* monoclinic Cu₂ScZn₂ (No. 11): r2SCAN Re(ε) at 633 nm -5.0, imaginary part of the relative permittivity at 633 nm 21
* monoclinic EuI₃O₉ (No. 14): r2SCAN E_form -0.92 eV/atom; vs measured: EuI3O9 (phase not stated): formation enthalpy -308.4 kcal/mol (298 K)
* tetragonal Hf₂PdPt₉ (No. 123): r2SCAN Re(ε) at 633 nm 0.77, imaginary part of the relative permittivity at 633 nm 38
* cubic CdCo₃N (No. 221): r2SCAN volume scaling exponent of the magnetic moment 1.06, bulk modulus −V(∂P/∂V) 197 GPa